DFT results

monoclinic ZnHgSe2 [Cm, #8] by GGA-PBEsol → bulk modulus 56 GPa
orthorhombic lead bromide by r²SCAN → bulk modulus 20 GPa
Sr2ZnSi3 [Cm] by PET-OMat-S (machine-learned potential) → bulk modulus 39 GPa
trigonal NaLaSe2 [P-3m1, #164] by PET-OMAD-S (machine-learned potential) → bulk modulus 32 GPa
orthorhombic Mg5SSe4 [Immm, #71] by MACE-MPA-0 (machine-learned potential) → bulk modulus 63 GPa
tetragonal Sr3PbS4 [P4/mmm, #123] by SevenNet-0 (machine-learned potential) → bulk modulus 49 GPa
hexagonal HfAgGa [P-6m2, #187] by GGA-PBEsol → bulk modulus 131 GPa
RbKCl2 [Fm-3m] by SOGGA → bulk modulus 21 GPa [experiment: K0.5Rb0.5Cl (alloy, rock salt, Fm-3m): bulk modulus 16.9 GPa (300 K, adiabatic, from single-crystal constants, resonance)]
orthorhombic HgZn3STe3 [Amm2, #38] by MACE-MPA-0 (machine-learned potential) → bulk modulus 45 GPa
MgHgZn3Te5 [R3m] by MACE-MPA-0 (machine-learned potential) → bulk modulus 41 GPa
tetragonal Al4P2AsSb [I-4, #82] by PET-OMAD-S (machine-learned potential) → bulk modulus 69 GPa
monoclinic InB2AlP4 [Pm, #6] by GGA-PBEsol → bulk modulus 96 GPa
tetragonal Ag4Cl3Br [I-42m, #121] by GFN1-xTB (tight binding) → bulk modulus 40 GPa
tetragonal Y3Pt2Ga [P4/mmm, #123] by PET-OMat-S (machine-learned potential) → bulk modulus 88 GPa
YCuSnS3 [P21/m] by r²SCAN → bulk modulus 44 GPa
BaCaAuAg [Amm2] by GGA-PBEsol → bulk modulus 36 GPa